AsP₃Te₆ (#8) / PBEsol+D3(BJ) (remark: doubtful: it includes the strain energy of another functional's geometry) / energy relative to the composition-weighted average of As₂Te₃ and P₂Te₃ in their R-3m forms: 21.83 meV atom⁻¹